Simulation summary

phonons at Γ and the response to a field (r2SCAN+rVV10) gives Ag3TaTe4 [P-43m] (temperature: 900, bands: hse06, carriers: electrons, doping: 19) a static permittivity entered in the AMSET transport calculation of 7.2 and an effective polar phonon energy of 13 meV.
phonons at Γ and the response to a field (r2SCAN+rVV10) predicts that S<sub>2</sub>Si<sub>4</sub>Te [Pmn2<sub>1</sub>, orthorhombic] (temperature: 900, bands: hse06, carriers: holes, doping: 19) has a static permittivity entered in the AMSET transport calculation of 11.7 and an effective polar phonon energy of 25 meV.
phonons at Γ and the response to a field (r2SCAN+rVV10) predicts that BiCuSr<sub>2</sub> [Fm-3m, cubic] (temperature: 300, carriers: electrons, doping: 19) has a static permittivity entered in the AMSET transport calculation of 43.5 and an effective polar phonon energy of 15 meV.
phonons at Γ and the response to a field (r2SCAN+rVV10) gives SeTe<sub>2</sub>Zn<sub>3</sub> [Cc, monoclinic] a static permittivity entered in the AMSET transport calculation of 10.1 and an effective polar phonon energy of 27 meV.
phonons at Γ and the response to a field (r2SCAN) gives AgScSe2 [R3m] (temperature: 300, bands: hse06, carriers: holes, doping: 19) a static permittivity entered in the AMSET transport calculation of 17.1 and an effective polar phonon energy of 30 meV.
phonons at Γ and the response to a field (r2SCAN+rVV10) predicts that Be<sub>3</sub>N<sub>2</sub> [R3m, rhombohedral] (temperature: 300, bands: hse06, carriers: electrons, doping: 19) has a static permittivity entered in the AMSET transport calculation of 12.8 and an effective polar phonon energy of 107 meV.
phonons at Γ and the response to a field (r2SCAN+rVV10) gives CuAu3Ga2Al2Te8 [P-4] (temperature: 600, bands: hse06, carriers: holes, doping: 19) a static permittivity entered in the AMSET transport calculation of 14.8 and an effective polar phonon energy of 14 meV.
phonons at Γ and the response to a field (r2SCAN+rVV10) predicts that Ag<sub>3</sub>P<sub>6</sub>Sn<sub>5</sub> [I-43m, cubic] (temperature: 600, bands: hse06, carriers: holes, doping: 19) has a static permittivity entered in the AMSET transport calculation of 19.4 and an effective polar phonon energy of 17 meV.
phonons at Γ and the response to a field (r2SCAN) gives ordered Mg<sub>0.25</sub>Zn<sub>0.75</sub>Sb [P2<sub>1</sub>, monoclinic] (temperature: 900, bands: hse06, carriers: holes, doping: 19) a static permittivity entered in the AMSET transport calculation of 25.6 and an effective polar phonon energy of 16 meV.
phonons at Γ and the response to a field (r2SCAN+rVV10) gives AgAsCuP<sub>3</sub> [P2<sub>1</sub>/c, monoclinic] a static permittivity entered in the AMSET transport calculation of 16.6 and an effective polar phonon energy of 16 meV.
phonons at Γ and the response to a field (r2SCAN+rVV10) gives Au<sub>3</sub>TaTe<sub>4</sub> [P-43m, cubic] (temperature: 900, bands: hse06, carriers: electrons, doping: 19) a static permittivity entered in the AMSET transport calculation of 10.6 and an effective polar phonon energy of 9 meV.
phonons at Γ and the response to a field (r2SCAN+rVV10) predicts that Sb2Te3 [C2/m] (temperature: 600, carriers: electrons, doping: 19) has a static permittivity entered in the AMSET transport calculation of 81.0 and an effective polar phonon energy of 15 meV.